Calculated properties

formula, symmetry, functional, result
C9H10N2, #4, r²SCAN+rVV10, avg. Bader vol. (C) 10.7 Å³; avg. Bader vol. (H) 6.0 Å³; avg. Bader vol. (N) 14.7 Å³
Na2LiRhH4, Cmcm, DFT (r2SCAN), avg. Bader vol. (Na) 9.4 Å³; avg. Bader vol. (Li) 4.0 Å³; avg. Bader vol. (Rh) 28.2 Å³; avg. Bader vol. (H) 11.3 Å³